Calculated properties

1. Rb2HgC4N4 [I4_1/amd], O_i×, 44-site supercell, all Δμ = 0 relative to the elemental phases: HSE E_f 2.77 eV
2. ordered PtS1.5Se0.5 [P3m1], Cu_i×, 36-site supercell, all Δμ = 0 relative to the elemental phases: r2SCAN+SOC (remark: doubtful: it includes the strain energy of another functional's geometry) E_f 1.30 eV
3. CaYZn4 [Immm], neutral Y interstitial, 24-atom cell, from the pure elements: GGA-PBEsol E_f 2.09 eV
4. RhAg3Zn4 [P4/mmm], Va_Zn× (next to 8 Ag and 6 Zn), 32-site supercell, all Δμ = 0 relative to the elemental phases: r²SCAN E_f 0.57 eV